Ir$_2$Si$_3$ (space group Pnma) was studied in r²SCAN, where its net magnetization equals 0.00 μ_B/atom. Within r²SCAN, AlTa$_3$N$_6$ (space group Ia$\bar{3}$) is found to have a net magnetization of 0.00 μ_B/atom. Cu$_2$ZrO$_5$ (space group I4/mcm) was studied in r²SCAN, where its net magnetization equals 0.16 μ_B/atom. OsV2O6 (space group P-421m) was studied in r²SCAN, where its net magnetization equals 0.22 μ_B/atom. Within r2SCAN+rVV10, GeSi$_2$Se$_6$ (space group P$\bar{4}$n2) is found to have a net magnetization of 0.00 μ_B/atom. Within r²SCAN, BaLaYHfO$_6$ (space group P2$_1$) is found to have a net magnetization of 0.00 μ_B/atom. PdTiS2 (space group R3m) was studied in r2SCAN+rVV10, where its net magnetization equals 0.00 μ_B/atom. Zn2Au2O3 (space group C2/c) was studied in r²SCAN, where its net magnetization equals 0.00 μ_B/atom.